{"compound": "CoNi12Li3", "space_group": "P4/mmm", "method": "PBEsol", "remark": "without LO-TO splitting", "highest-frequency Γ mode without LO–TO splitting [cm⁻¹]": 494}
{"compound": "CNb2Se2", "space_group": "R-3m", "system": "C2/m symmetry prior to optimization", "method": "r2SCAN+D3(BJ)", "DOS within ~0.2 eV of EF [states/eV per atom]": 0.215, "total energy with respect to the P-3m1 structure [meV per atom]": 2.78}
{"compound": "CuO4SnZn2", "space_group": "Pmm2", "method": "MACE-MPA-0 (machine-learned potential)", "incompressibility [GPa]": 65}
{"compound": "Mn2GeSe4", "space_group": "I-42m", "method": "MVS", "calculated lowest direct bandgap [eV]": 2.098}
{"compound": "GaSb3SnZn", "space_group": "Imm2", "method": "r2SCAN+D3(BJ)", "average volume per atom [Å³/atom]": 30.2}
{"compound": "Li8Se3SO16", "space_group": "P2", "method": "HSE06", "strong-absorption onset (α = 10 μm⁻¹) [eV]": 7.061, "optical reflectance for 589 nm light [%]": 5.200, "real part of the complex refractive index at 589 nm": 1.591, "extinction coefficient at 589 nm": 0.000, "real part of the complex refractive index at 193 nm": 1.849, "extinction coefficient at 193 nm": 0.040}
{"compound": "Cu3Ru2Y", "space_group": "P6/mmm", "method": "PET-OMat-S (machine-learned potential)", "remark": "without LO-TO splitting", "highest-frequency Γ mode without LO–TO splitting [cm⁻¹]": 291}
{"compound": "Cl5Cs2Rh", "space_group": "P4/mmm", "method": "revTPSS", "DOS within ~0.2 eV of EF [states/eV per atom]": 0.776, "maximum site-projected spin moment [μB]": 0.240}